Computed values

GGA-PBEsol predicts that Li substituting for Ag in AgCd [Pm-3m] (25% Li) has a density of states within about 0.4 eV of the Fermi level of 0.257 states/eV per atom.
HLE16 predicts that InGa3P2Sb2 [C2] has a hole mass (harmonic mean over directions) of 0.120 m_e.
rVV10 gives titanium vanadium selenide (TiV2Se6) [C2/m, monoclinic] (remark: without LO-TO splitting) a highest zone-center phonon frequency of 302 cm⁻¹.
PET-OMat-S (machine-learned potential) gives nickel palladium carbide (NiPd5C2) [C2, monoclinic] a shear modulus (Hill average) of 47.32 GPa, a Young's modulus (Hill average) of 128.7 GPa, a highest zone-centre vibration of the computed cell of 587.8 cm⁻¹, an energy of mixing from Ni3C and Pd3C in the R-3c structure of 23.43 meV/atom, a Poisson's ratio (Hill average) of 0.360 and a longitudinal speed of sound in a polycrystal of 4.664 km/s.
LDA gives a neutral Zr interstitial in Zr5In3 [P63/mcm] (32-atom cell) a density of states within about 0.4 eV of the Fermi level of 1.041 states/eV per atom.
r²SCAN+rVV10 gives Sb substituting for S in galena (PbS) [Fm-3m] (6.25% Sb) a lattice constant a of 5.960 Å and a change in volume per atom of 0.944 %.
r²SCAN+SOC gives Zr substituting for Ti (6-fold site) in Ti10CuSb5 [C2] (1 in 20) a density of states within about 0.4 eV of the Fermi level of 0.852 states/eV per atom.
LDA gives the (010) surface of RbO2 [C2/c] (9.0 Å film) (remark: doubtful: it includes the strain energy of another functional's geometry) a surface energy of 0.37 J/m².
r²SCAN predicts that a substitutional rhodium impurity at the platinum site in platinum silver fluoride (PtAgF4) [Fmmm, orthorhombic] (1 of 4 replaced) has a density of states within about 0.4 eV of the Fermi level of 0.793 states/eV per atom, a spin polarisation near the Fermi level of -24.32 %, a net spin moment of the cell of 3.581 μB and a largest spin moment on one atom of 1.622 μB.
rev-vdW-DF2 gives GeSbTe3 [Cm] a volume of 30.0 Å³ per atom.
optB88-vdW predicts that the (10-10) face of SrAu2AgZn2 intermetallic [P-3m1, trigonal] (slab thickness = 7.7 Å) has a theoretical band gap of 0.00 eV.
HSE predicts that neutral antisite zinc on the bromine sublattice in a sheet of zinc dibromide (periodic cell with 36 atoms) (remark: doubtful) has an electron affinity of 4.15 eV.